Computed values

TiSi2 (P6222), C40 structure, in tension along [0001], other stresses relaxed; DFT (r2SCAN); d(Si–Si) (most elongated Si–Si bond, tensile strain ε = 0%): 2.552 angstrom; d(Si–Si) (most elongated Si–Si bond, tensile strain ε = 1%): 2.570 angstrom; d(Si–Si) (most elongated Si–Si bond, tensile strain ε = 2.5%): 2.598 angstrom; d(Si–Si) (most elongated Si–Si bond, tensile strain ε = 5%): 2.645 angstrom; d(Si–Si) (most elongated Si–Si bond, tensile strain ε = 7.5%): 2.692 angstrom; d(Si–Si) (most elongated Si–Si bond, tensile strain ε = 10%): 2.739 angstrom